Simulation summary

- RbCu4Se3 (rubidium copper selenide) (P4/mmm): r2SCAN+rVV10 ρ 6.09 g/cm^3, cohesive energy of the solid 3.63 eV atom⁻¹, DOS at EF 0.37 per eV per atom
- KCaBi (P4/nmm): hybrid DFT (HSE06) calculated Eg^dir 1.64 eV, calculated SOC-corrected band gap 1.19 eV